Simulation summary

We ran r2SCAN on HSE06 geometries on Pd on C's site in C (Fd-3m) (charge 0, spin 1, about C3v symmetry, nucleus: Pd with 7 C at 1.85 to 2.50 Å, part of the defect and with the most spin) (remark: transition-metal guests' couplings missed their lab check; the orbital term is left out, and may be large) and found that its dipolar ¹⁰⁵Pd hyperfine coupling constant T (A∥ = A_iso + 2T) is 28.0 MHz.

We ran transition-state theory on HSE06-D3(BJ)//r2SCAN+rVV10 with a ωB97M-V cluster correction on the reaction O-Zr(MeCp)2(OMe)* + H2O → O-Zr(MeCp)2(OH)* + MeOH (co-reactant's ligand exchange; following O-H* + Zr(MeCp)2Me(OMe) → O-Zr(MeCp)2(OMe)* + CH4; the grafted Zr is bonded to one O of the surface) on α-cristobalite SiO2(101) with 4.9 single silanols per nm² (1.63 nm² cell) (remark: r2SCAN+rVV10 missed its lab check on barriers; a higher saddle may lie on the way) and found that its lg(r/s⁻¹) per vacant site for reaction from the gas phase at 100 °C and 1 Torr is -3.2, its lg(r/s⁻¹) per vacant site for reaction from the gas phase at 200 °C and 1 Torr is -2.2, its lg(r/s⁻¹) per vacant site for reaction from the gas phase at 300 °C and 1 Torr is -1.5, its lg(r/s⁻¹) per vacant site for reaction from the gas phase at 400 °C and 1 Torr is -1.0, its log10(k_f/s⁻¹) at 100 °C starting from the adsorbed pre-reaction complex is 2.0 and its log10(k_f/s⁻¹) at 200 °C starting from the adsorbed pre-reaction complex is 4.1.

We ran r2SCAN on a Zn atom (bonded to 4 O; 3.60 Å from the defect) at an O vacancy (charge 0; the missing O was bonded to 1 In, 1 Ga and 1 Zn; nearest metals Zn at 1.5 Å, Ga at 1.7 Å, In at 2.5 Å, In at 3.1 Å and Ga at 3.4 Å) in amorphous In-Ga-Zn-O (In:Ga:Zn = 3:2:1) (remark: such values missed their lab check; a learned potential made the glass) and found that its ⁶⁷Zn C_Q is 24.1 MHz and its quadrupolar asymmetry is 0.50.

We ran G0W0@ωB97X-D3(BJ)//ωB97X-D3(BJ) on gaseous CrO2HEt (name: ethylhydridodioxochromium) (remark: not checked against measurements) and found that its BE of occupied level 1 (levels counted from the highest, degeneracies grouped) is 10.6 eV, its BE of occupied level 2 (levels counted from the highest, degeneracies grouped) is 11.2 eV, its BE of occupied level 3 (levels counted from the highest, degeneracies grouped) is 11.5 eV, its BE of occupied level 4 (levels counted from the highest, degeneracies grouped) is 12.3 eV, its BE of occupied level 5 (levels counted from the highest, degeneracies grouped) is 12.7 eV and its BE of occupied level 6 (levels counted from the highest, degeneracies grouped) is 13.0 eV.

We ran r2SCAN+rVV10 on rescaled r2SCAN geometries on interstitial C in RuO2 (P42/mnm) (another low site, C next to 3 O, host Ru displaced off the lattice sites, 1.12 Å from the nearest ideal Ru site) (remark: not checked against measurements; run without spin, though r2SCAN would give the crystal moments) and found that its energy above the r2SCAN ground-state configuration (C coordinated by 4 O, ZPE not included) is -0.01 eV.

We ran harmonic transition-state theory on optB88-vdW//rev-vdW-DF2 on the Al(CH₃)₂Cl* → Al(CH₃)₂* + Cl* step on RuAl(100) with Al termination and 3.1 Cp per nm² preadsorbed (lateral cell area: 1.61 nm²) (remark: the same calculation in rev-vdW-DF2 missed its lab check on clean surfaces' barriers; the barrier may be far too high, as the top wasn't joined to the reactant; any barrier to entering the layer is left out; no saddle, as the path falls straight to the products; may be too fast, as any rise to the separated fragments isn't counted) and found that its log10(reaction probability per collision from the gas) at 300 °C, site blocking by the layer ignored is -5.8.

We ran G0W0@ωB97X-D3(BJ)//ωB97X-D3(BJ) on gaseous MoCl5(py) (name: pentachloro(pyridine)molybdenum) (remark: not checked against measurements) and found that its BE of occupied level 13 (levels counted from the highest, degeneracies grouped) is 13.5 eV, its BE of occupied level 14 (levels counted from the highest, degeneracies grouped) is 13.5 eV, its BE of occupied level 15 (levels counted from the highest, degeneracies grouped) is 13.5 eV, its BE of occupied level 16 (levels counted from the highest, degeneracies grouped) is 13.7 eV, its BE of occupied level 17 (levels counted from the highest, degeneracies grouped) is 13.7 eV and its BE of occupied level 18 (levels counted from the highest, degeneracies grouped) is 14.0 eV.

We ran HSE06+D3(BJ) on an O vacancy near the interface of amorphous SiO2 on monolayer MoS2 (5.5 Å into the amorphous SiO2 from interface 2, at a site bonded to 2 Si) (remark: one site in one model; one charge is only metastable; this method missed its lab check) and found that its CTL (+1/0) referenced to the VBM of single-layer MoS₂ is -1.78 eV, its (+1/0) thermodynamic charge transition level referenced to the conduction-band minimum of monolayer MoS₂, positive downward is 3.90 eV, its Fermi level above the amorphous SiO₂ VBM at which charge states +1 and 0 have equal formation energy is 0.97 eV and its energy from the +1/0 transition level up to the amorphous SiO₂ CBM is 6.51 eV.

When the reaction Hf* + 4 F* + 2 H2(g) → HfH2F2(g) + 2 HF(g) at the added Hf atom (originally bonded to 6 F) on (100) HfF₄ with one additional HfF₄ unit (A = 1.52 nm² per surface cell) is calculated with RPBE//r2SCAN+rVV10 (remark: r2SCAN+rVV10 missed its lab check on which materials etch), the net reaction energy per atom removed is 4.04 eV.

We ran r2SCAN on Pb-substituted 4H-SiC (P63mc, 6.25% of Si atoms replaced, dopant density 3.0×10²¹ cm⁻³) (periodic supercell, dopant charge state q = 0, h site next to 4 C, undoped r2SCAN cell parameters, site point group 3m, SOC not included) (remark: not checked against measurements; another form is close in energy, and other methods may prefer it) and found that its calculated E_g between filled and empty bands (doped supercell, sampled k-points) is 2.150 eV.

When oxygen vacancy (V_O) close to the interface between amorphous ZrO₂ and amorphous SiO₂ (mixed Si/Zr coordination (2 Si, 1 Zr), 1.4 Å inside a-SiO₂ from interface 2) is calculated with HSE06 (remark: one site in one model; a metastable level; this method missed its lab check), the Fermi level above the amorphous ZrO₂ VBM at which charge states +2 and +1 have equal formation energy is 4.19 eV, the energy from the +2/+1 transition level up to the amorphous ZrO₂ CBM is 0.87 eV, the Fermi level above the amorphous SiO₂ VBM at which charge states +2 and +1 have equal formation energy is 4.66 eV, the energy from the +2/+1 transition level up to the amorphous SiO₂ CBM is 2.81 eV, the Fermi level above the amorphous ZrO₂ VBM at which charge states +1 and 0 have equal formation energy is 3.08 eV and the energy from the +1/0 transition level up to the amorphous ZrO₂ CBM is 1.98 eV.

We ran TASK on a Si vacancy with 4 added H near the amorphous SiO₂/amorphous InGaZnO₄ interface (1.8 Å from interface 1 on the amorphous SiO₂ side) (remark: one site in one model; one charge is only metastable; includes a wider rearrangement of the stack; the same calculation in HSE06 missed its lab check) and found that its Fermi level above the amorphous InGaZnO₄ VBM at which charge states +2 and +1 have equal formation energy is -0.79 eV.

We ran r2SCAN on PBEsol geometries on Sc randomly substituted for Al in AlSc₂ (P6₃/mmc, No. 194) (Al-site fraction 18%, overall site fraction 5.9/100) and found that its DOS at E_F is 1.1 states/(eV atom).

When an O atom (bonded to 1 In, 1 Ga and 2 Zn; 2.80 Å from the defect) at an O vacancy (charge +2; the missing O was bonded to 2 In, 1 Ga and 1 Zn; nearest metals In at 2.1 Å, Ga at 2.2 Å, In at 2.3 Å, Zn at 2.6 Å and In at 3.2 Å) in amorphous In-Ga-Zn-O (In:Ga:Zn = 2:3:1) is calculated with r2SCAN (remark: such values missed their lab check; a learned potential made the glass; the sign means little, as η is near 1), the electric quadrupole coupling constant C_Q of the O-17 nucleus is -3.11 MHz and the quadrupolar asymmetry is 0.94.

When cyclo[CH(SiI3)CHCHCHCH] adsorbed on Si/Ti-terminated C54-TiSi2(131) (axes a < b < c) is calculated with detailed balance with unit sticking on optB88-vdW//rev-vdW-DF2 (remark: the same calculation in rev-vdW-DF2 missed its lab check on binding energies; some starts fell apart, so it may be short-lived), the log10 k_des (s⁻¹) at 200 °C is -6.0, the log10 k_des (s⁻¹) at 300 °C is -1.6 and the log10 k_des (s⁻¹) at 400 °C is 1.4.

When carbon at the bismuth position in BiSbTe₃ (P2/m, No. 10) (chemically ordered alloy) is calculated with r2SCAN+rVV10 with HSE06 band edges (remark: an unsure finite-size correction; spin-orbit coupling matters here, and is left out; a charge may not be stable; this method missed its lab check), the E(0/+) - E_VBM is 0.26 eV, the E_CBM - E(0/+) is 0.35 eV, the E(-/0) - E_VBM is 0.43 eV and the E_CBM - E(-/0) is 0.17 eV.

We ran optB86b-vdW on the GaSe(1L)/Al₂Se₃(1L) stack (polar Al₂Se₃, α-In₂Se₃ prototype) (1×1 top layer, 1×1 polar bottom layer strained to fit, its intrinsic dipole pointing to GaSe above its fourfold side) (remark: not checked against measurements; sensitive to the choice of valence shells) and found that its interlayer binding energy E_b is 18.92 meV/Å² and its interlayer spacing d (between the facing atomic planes) is 3.230 Å.

When a Ga atom (bonded to 4 O; to 5 O without the defect; 2.73 Å from the defect) at interstitial H (charge +1; as a hydroxyl; nearest metals Ga at 2.3 Å, Zn at 2.4 Å, Zn at 2.4 Å, Ga at 2.7 Å and Ga at 3.0 Å) in amorphous In-Ga-Zn-O (In:Ga:Zn = 1:4:1) is calculated with r2SCAN (remark: not checked against measurements; a learned potential made the glass; without the cell's charged background, about 0.2 eV higher per unit of positive charge; with the core hole its sign may differ), the initial-state Ga 1s core-level binding energy shift relative to the Ga average in the defect-free film is -0.04 eV and the initial-state chemical shift of the Ga 1s XPS binding energy from the same atom's defect-free value is 0.09 eV.

We ran transition-state theory on r2SCAN+rVV10 on the etch step (*N)3SiF + CF4(g) → (*N)2SiF2 + *N(CF3) (CF4 breaking the Si-N back bond) on a-Si₃N₄ with coverages of 4.3 nm⁻² for F and 4.3 nm⁻² for NH (at the Si atom initially bonded to one F (1.58 Å) and three N (1.73, 1.77, 1.80 Å), 1.73 Å bond cleaved, 1.16 nm² surface cell) (remark: this method missed its lab check on barriers; a lower path may exist; a structure isn't fully relaxed; its edge-sharing tetrahedra may be unusually reactive; one patch of a glass that a learned potential made; one site of one small amorphous model; the surface is metastable, as it has a lower form) and found that its log10 of the rate of passage through the TS in s⁻¹ per free site from the gas-phase reactant at 1 Torr and 25 °C is -54.5, its log10 of the rate of passage through the TS in s⁻¹ per free site from the gas-phase reactant at 1 Torr and 250 °C is -30.1, its log10 of the rate of passage through the TS in s⁻¹ per free site from the gas-phase reactant at 1 Torr and 600 °C is -16.9, its log₁₀[k(25 °C)/s⁻¹] for reaction from the adsorbed complex is -48.9, its log₁₀[k(250 °C)/s⁻¹] for reaction from the adsorbed complex is -22.8 and its log₁₀[k(600 °C)/s⁻¹] for reaction from the adsorbed complex is -8.9.

We ran r2SCAN on N on O's site next to Y on Zr's site in HfZrO4 (Pc) (an ordered alloy, in its lowest form at each charge) (remark: not checked against measurements) and found that its Ω_rel for q = +2 with E_F at the valence-band maximum is 11.8 Å^3, its V_rel (q = +2, E_F = CBM) is 16.0 Å^3, its gradient of formation energy against tensile biaxial strain, (001) plane, charge +2, p-type limit (E_F at VBM) is -240 meV/% and its dE_f/dε (uniaxial stress ∥ [100], tensile ε > 0, q = +2, E_F = E_VBM) is -43 meV/%.

When arsenic at the zinc position in zincblende ZnSe (F4̄3m, No. 216) (defect charge +1, conc. 1E20 cm-3, temp. 300 K, relaxation-time approx., w/o free-carrier scattering) is calculated with HSE06 (partly with r2SCAN force constants) + T-matrix and Boltzmann transport (remark: the same calculation in r2SCAN missed its lab check on dopants that give free carriers; the defect's scattering is probably a little low; from a small supercell, whose images affect the defect strongly), the vibrational frequency below which modes carry 50% of the phonon heat flux is 1.7 THz and the phonon mean free path ℓ at which the normalised accumulated κ is 50% is 59 nm.

When an ordered monolayer of the thiol C10H5F17S (R-SH → RS* + H*, R = 1H,1H,2H,2H-perfluorodecyl, H* on a surface anion) on bare monoclinic ZrO2(001) is calculated with optB88-vdW on rev-vdW-DF2 geometries (remark: this kind of calculation missed its lab check; at one density or more, includes a rearrangement of the surface), the molecular areal density of lowest energy per molecule (candidates 1.86, 2.48 and 3.73) is 1.86 molecules/nm².

When sulfur at the carbon position in 4H-SiC (4H host, defect with charge 0 and Cs point-group symmetry) is calculated with r2SCAN, the interatomic distance d_S–Si from the defect S, averaged over 3 adjacent Si atoms is 2.168 Å and the total spin magnetic moment is 0 μ_B.

We ran HSE06 on ruthenium at the indium position in cubic InP (F4̄3m, No. 216) (lowest formation energy configuration for each q) and found that its formation energy change ΔE_form of the defect in charge state 0 for a -1.5% hydrostatic change in cell volume is -115 meV, its formation energy change ΔE_form of the defect in charge state 0 for a +1.5% hydrostatic change in cell volume is 111 meV, its ΔE_f at -2% biaxial strain in the (001) plane, lowest-energy defect orientation, q = 0 is -230 meV, its ΔE_f at +2% biaxial strain in the (001) plane, lowest-energy defect orientation, q = 0 is 71 meV, its strain-induced shift in formation energy for the lowest-energy defect orientation, uniaxial stress along [110], -1% strain, q = 0 is -48 meV and its strain-induced shift in formation energy for the lowest-energy defect orientation, uniaxial stress along [110], +1% strain, q = 0 is -13 meV.